DFT results

crystal & symmetry & functional & calculated band gap [eV] \\
\hline
Hf2S3Se3Sn & P3m1, trigonal & TASK & 0.97 \\